{"compound": "ordered LaW0.5Mo0.5N3", "space_group": "Pmm2, #25", "system": "-2.4% strain applied along the [010] axis", "method": "PBE", "a-axis length [Å]": 3.906, "lattice constant b [Å]": 7.602, "c-axis length [Å]": 4.702, "D_calc [g/cc]": 7.632, "average nearest-neighbour interatomic distance [Å]": 2.015, "shortest center-to-vertex distance in the N coordination polyhedron [Å]": 1.777}
{"compound": "Cs2RbGdCl6", "space_group": "Fm-3m, #225", "method": "PBE+U", "magnetic moment per atom [Bohr magnetons per atom]": 0.70}